When Gd2CuTiO6 (space group P21/m) is calculated with HSE06, on the structure from r²SCAN+U, the electronic part of the relative permittivity (ε<sub>el</sub>) is 4.96.
When LuB3O6 (space group Ibam) is calculated with r2SCAN, the electronic part of the relative permittivity (ε<sub>el</sub>) is 3.10, the frequency of the lowest Γ-point optical mode is 58 cm⁻¹ and the maximum zone-center phonon frequency with LO-TO splitting is 1557 cm⁻¹.
We ran r2SCAN on Mg<sub>3</sub>CdTe<sub>4</sub> (space group No. 115) and found that its electronic part of the relative permittivity (ε<sub>el</sub>) is 5.47.
We ran HSEsol on Ba<sub>3</sub>SiO (space group No. 176) and found that its electronic part of the relative permittivity (ε<sub>el</sub>) is 11.50, its frequency of the lowest Γ-point optical mode is 55 cm⁻¹, its maximum zone-center phonon frequency with LO-TO splitting is 379 cm⁻¹ and its mean infrared-active phonon frequency is 122 cm⁻¹.
When Cd<sub>2</sub>SnGeP<sub>4</sub> (space group No. 82) is calculated with r²SCANh, the electronic part of the relative permittivity (ε<sub>el</sub>) is 9.86, the frequency of the lowest Γ-point optical mode is 64 cm⁻¹ and the maximum zone-center phonon frequency with LO-TO splitting is 387 cm⁻¹.
When kutnahorite (CaMn(CO<sub>3</sub>)<sub>2</sub>) is calculated with HSE06, on the structure from r²SCAN+U, the electronic part of the relative permittivity (ε<sub>el</sub>) is 2.78.
When BaYMnH<sub>6</sub> (space group No. 216) is calculated with HSEsol, the electronic part of the relative permittivity (ε<sub>el</sub>) is 5.78, the frequency of the lowest Γ-point optical mode is 74 cm⁻¹ and the maximum zone-center phonon frequency with LO-TO splitting is 1514 cm⁻¹.
When barium pyrocarbonate (space group No. 7) is calculated with HSE06, the electronic part of the relative permittivity (ε<sub>el</sub>) is 2.43, the frequency of the lowest Γ-point optical mode is 59 cm⁻¹ and the maximum zone-center phonon frequency with LO-TO splitting is 1844 cm⁻¹.
We ran HSE06 on Ti5WO13 (space group P21/c) and found that its electronic part of the relative permittivity (ε<sub>el</sub>) is 5.69, its frequency of the lowest Γ-point optical mode is 34 cm⁻¹ and its maximum zone-center phonon frequency with LO-TO splitting is 1007 cm⁻¹.
We ran HSE06 on BiNb3O9 (space group Pc) and found that its electronic part of the relative permittivity (ε<sub>el</sub>) is 5.12, its frequency of the lowest Γ-point optical mode is 50 cm⁻¹ and its maximum zone-center phonon frequency with LO-TO splitting is 976 cm⁻¹.
When CaSn<sub>3</sub>S<sub>4</sub> (space group No. 166) is calculated with r2SCAN, the electronic part of the relative permittivity (ε<sub>el</sub>) is 13.02, the frequency of the lowest Γ-point optical mode is -36 cm⁻¹ and the maximum zone-center phonon frequency with LO-TO splitting is 299 cm⁻¹.
When La<sub>3</sub>Re<sub>5</sub>O<sub>22</sub> (space group No. 148) is calculated with r²SCAN0, the electronic part of the relative permittivity (ε<sub>el</sub>) is 3.20, the frequency of the lowest Γ-point optical mode is -68 cm⁻¹ and the maximum zone-center phonon frequency with LO-TO splitting is 1149 cm⁻¹.
When Li<sub>5</sub>Nb<sub>5</sub>WO<sub>18</sub> (space group No. 143) is calculated with r²SCANh, the electronic part of the relative permittivity (ε<sub>el</sub>) is 4.73, the frequency of the lowest Γ-point optical mode is 80 cm⁻¹ and the maximum zone-center phonon frequency with LO-TO splitting is 988 cm⁻¹.
When CsHgScSe3 (space group P3m1) is calculated with HSEsol, the electronic part of the relative permittivity (ε<sub>el</sub>) is 6.39, the frequency of the lowest Γ-point optical mode is 28 cm⁻¹ and the maximum zone-center phonon frequency with LO-TO splitting is 284 cm⁻¹.
We ran r²SCANh on silicon carbide (space group No. 205) and found that its electronic part of the relative permittivity (ε<sub>el</sub>) is 8.90, its frequency of the lowest Γ-point optical mode is 270 cm⁻¹ and its maximum zone-center phonon frequency with LO-TO splitting is 928 cm⁻¹. When SiC (phase not stated) is measured, the electronic permittivity is 6.7 (table mostly at 300 K).
We ran r2SCAN on Na11LiAl4F24 (space group R-3) and found that its electronic part of the relative permittivity (ε<sub>el</sub>) is 1.85, its frequency of the lowest Γ-point optical mode is -59 cm⁻¹ and its maximum zone-center phonon frequency with LO-TO splitting is 691 cm⁻¹.